| compound | symmetry | system | functional | remark | result |
|---|---|---|---|---|---|
| Al4GeO8(71-1) surface | #12 | Al4GeO8 termination above Al4GeO8 | DFT (r2SCAN) | - | occupied surface-state energy referenced to the valence band top 1.21 eV; energy of the lowest unoccupied surface state below the CBM 0.14 eV; direction-averaged surface stress (tensile positive) -1.2 N/m |
| ordered Hf0.8Ti0.2N(310) surface | #87 | Hf4TiN5 termination above Hf4TiN5 | DFT (r2SCAN) | - | work function 2.17 eV |
| magnesium oxide (MgO) | - | interstitial Co (Co(i)) diffusion, rock-salt, q = 0, unpaired electrons: 1 | DFT (r2SCAN) | this method missed its lab check | 3D migration barrier 0.10 eV |
| actinium chloride (AcCl3) | #176 | Dy(Ac) | r2SCAN+rVV10 with HSE06 band edges | 4f levels left out | (+/0) donor level above the valence band 1.05 eV; (+/0) donor level below the conduction band 5.32 eV; (0/−) acceptor level above the valence band 6.23 eV; (0/−) acceptor level below the conduction band 0.14 eV |